Calculated properties

crystal, symmetry, case, functional, remark, result
monoclinic Au₂CuInSn₄, P2/m, +0.75% strain applied along the [100] axis, GGA-PBEsol, -, "mean density of states in a window of roughly ±0.2 eV centred on EF 0.417 states/eV per atom; energy relative to the unstrained structure 0.258 meV per atom; σ (uniaxial, tension positive) 0.503 GPa"
BaFe2P2I2, Immm, -0.5% uniaxial strain along [100], GGA-PBEsol, doubtful, mean density of states in a window of roughly ±0.2 eV centred on EF 0.376 states/eV per atom; spin polarisation of the electronic states near the Fermi level 1.43 %
orthorhombic W₂CoNi, Pmmm, with the lattice vectors of W₂PtNi, RPBE, -, mean density of states in a window of roughly ±0.2 eV centred on EF 0.884 states/eV per atom; average vF 3.311 10⁵ m/s
hexagonal MgCu₂VO₄, P-6m2, -, GGA-PBE, doubtful, mean density of states in a window of roughly ±0.2 eV centred on EF 0.205 states/eV per atom